Calculations on CsK2Sc(PO4)2 (P-3m1) (at 300 K) with r²SCAN yield a frequency at 50% cumulative lattice thermal conductivity for 100 nm grains of 103 cm-1 and a frequency at 90% cumulative lattice thermal conductivity for 100 nm grains of 349 cm-1. With r²SCAN with spin–orbit coupling, we obtain for BaHgSn (P63/mmc) (remark: The undoped crystal's own electrons and holes change the coefficient by 10 μV/K or more up to 10²⁰ per cm³ at 300 K, up to 10²⁰ at 600 K and up to 10²⁰ at 900 K, and the second set's often at heavier doping and lower temperature too. Those values, of which some even have their sign reversed, hang on the overlap, and on giving electrons and holes the same relaxation time. r2SCAN can close a real gap. HSE06 gives these bands no gap) an equilibrium electron-hole pair density of the undoped crystal at 300 K of 5.8e+19 cm⁻³, an equilibrium electron-hole pair density of the undoped crystal at 600 K of 9.6e+19 cm⁻³ and an equilibrium electron-hole pair density of the undoped crystal at 900 K of 1.5e+20 cm⁻³. Calculations on half-Heusler SnInLi with r²SCAN with spin–orbit coupling (remark: The undoped crystal's own electrons and holes change the coefficient by 10 μV/K or more up to 10²⁰ per cm³ at 300 K, up to 10²⁰ at 600 K and up to 10²⁰ at 900 K, and the second set's often at heavier doping and lower temperature too. Those values, of which some even have their sign reversed, hang on the overlap, and on giving electrons and holes the same relaxation time. r2SCAN can close a real gap. HSE06 gives these bands no gap) yield a S (undoped, 300 K) of -20 uV/K, a S (undoped, 600 K) of -30 uV/K and a S (undoped, 900 K) of -36 uV/K. Calculations on In2SnO5 (Cmcm) with r²SCAN (remark: without LO-TO splitting) yield a highest optical phonon frequency at Γ of 759 cm-1. With r²SCAN, we obtain for Sr2OCN2 (#166) an rms vibrational amplitude of strontium along a single axis at T = 298 K of 0.095 Å, an rms vibrational amplitude of carbon along a single axis at T = 298 K of 0.094 Å, an rms vibrational amplitude of oxygen along a single axis at T = 298 K of 0.103 Å and an rms vibrational amplitude of nitrogen along a single axis at T = 298 K of 0.110 Å. With r²SCAN, we obtain for Zn3As2O6 (Pbam) an RMS atomic displacement (Zn, a axis, 298 K) of 0.119 Å, a r.m.s. amplitude of vibration of zinc parallel to the b axis at 298 K of 0.102 Å, a u_rms,∥c(Zn, 298 K) of 0.102 Å, an RMS atomic displacement (As, a axis, 298 K) of 0.107 Å, a r.m.s. amplitude of vibration of arsenic parallel to the b axis at 298 K of 0.100 Å and a u_rms,∥c(As, 298 K) of 0.101 Å. Calculations on Ag3In2(PO4)3 (C2/c) (at 300 K) with r²SCAN yield a lattice thermal conductivity of 0.87 W/(m K), a lattice thermal conductivity κ_pure of isotopically pure material of 0.87 W/(m K), a κ_lat (grain size 100 nm) of 0.84 W/(m K), a phonon thermal diffusivity of 0.36 mm²/s, a volumetric specific heat at constant volume of 2.38 MJ/(m³ K) and a heat-capacity-weighted anharmonic linewidth-to-frequency ratio in percent of 6.0. Calculations on BaAg2TiS4 (I222) with HSE yield an electronic contribution to the dielectric constant of 6.25, a refractive index of 2.50, an optical anisotropy Δn of 0.044, a sub-bandgap reflectance of 0.184 and an αe of 29.4 Å³ per formula unit. With r²SCAN with spin–orbit coupling, we obtain for holes in Mg2NF (I41/amd) a (S²σ/τ)_max at T = 300 K of 24 ×10¹⁰ W/(m K² s), a (S²σ/τ)_max at T = 600 K of 44 ×10¹⁰ W/(m K² s) and a (S²σ/τ)_max at T = 900 K of 54 ×10¹⁰ W/(m K² s). With r²SCAN with spin–orbit coupling, we obtain for p-type carriers in Bi2Ir (#14) (remark: The undoped crystal's own electrons and holes change the coefficient by 10 μV/K or more up to 10²⁰ per cm³ at 300 K, up to 10²⁰ at 600 K and up to 10²¹ at 900 K, and the second set's often at heavier doping and lower temperature too. Those values, of which some even have their sign reversed, hang on the overlap, and on giving electrons and holes the same relaxation time. HSE06 gives these bands a gap of 0.07 eV) a (S²σ/τ)_max at T = 300 K of 19 ×10¹⁰ W/(m K² s), a (S²σ/τ)_max at T = 600 K of 45 ×10¹⁰ W/(m K² s) and a (S²σ/τ)_max at T = 900 K of 56 ×10¹⁰ W/(m K² s). Calculations on Bi2BaO6 (#162) with r²SCAN yield an electron Fröhlich coupling constant of 2.11, a polaron binding energy E_pol (electron) of 96 meV, an electron polaron effective mass of 0.71 m0 and an averaged LO-phonon energy ELO of 45 meV. Calculations on AlNiCoSc2 (#44) with r²SCAN yield a root-mean-square Fermi velocity of 0.41 ×10⁶ m/s, an ω_log of 20 meV, a coupling-weighted RMS phonon energy of 22 meV, an Eliashberg function moment 2∫ω α²F(ω) dω of 200 meV², a phonon energy ħω where cumulative λ(ω) reaches λ/2 of 21 meV and a ħω_max of 45 meV.